Calculated properties

Compound  Space group  Method  Formation energy [eV/atom]  experimental value
Cs2AuH2  I4/mmm  r2SCAN+rVV10  -0.26  -
Li2Ca2Pd2H  P-4m2  DFT-r2SCAN  -0.41  -
L12 Ir₃Pa  -  DFT-r2SCAN  -0.89  -
BaGe2Se5  Fd-3m  r2SCAN+rVV10  -0.86  -
IrRh₂Cu₃O₆  C2/m  DFT-r2SCAN  -0.72  -
NiZr₃  Pnma  DFT-r2SCAN  -0.20  -
Ca₁₆TlSi₇O₃₁F  Pm  PBE0  -3.05  -
Bi2O3  P21212  r2SCANh  -1.21  Bi2O3 (P21/c): formation enthalpy = -138 kcal/mol (298 K)
Li4Ba6Sr6Ag2Sc6Hf3O24Te6  Immm  DFT-r2SCAN  -2.98  -
RhBeHg₂₂Mg₈Se₃₂  P1  r2SCAN+rVV10  -0.52  -
In₇PdY₈O₂₄  P1̄  r2SCANh  -2.74  -
Si₃C₅  P4̄3m  r2SCAN+rVV10  0.15  -
Ca12Al14O33  P1  DFT-r2SCAN  -3.30  Ca12Al14O33 (I-43d): formation enthalpy = -19430 kJ/mol (298 K)
chalcopyrite-type BeSiP₂  -  DFT-r2SCAN  -0.45  -
Nb₂Sn₂O₇  Cc  r2SCAN+rVV10  -2.34  -
TiGdO₃  Pnma  DFT-r2SCAN  -3.49  -